Calculations on a tantalum interstitial in alpha-niobium dioxide with HSE06 (remark: this charge state isn't settled) yield a distance between Ta and its nearest neighbor O in the +3 charge state of 2.11 angstrom and a distance between Ta and its nearest neighbor O in the +1 charge state of 2.11 angstrom.